Simulation summary

Task: estimate the r2SCAN meta-GGA result for RuIr5B4 (C2/m).
Answer: number of electrons in occupied 4d states per Ru atom 7.2, centroid of the occupied Ru 4d PDOS (E_F = 0) -3.39 eV, number of electrons in occupied 5d states per Ir atom 7.8, centroid of the occupied Ir 5d PDOS (E_F = 0) -3.95 eV, number of electrons in occupied 2p states per B atom 2.4 and centroid of the occupied B 2p PDOS (E_F = 0) -5.25 eV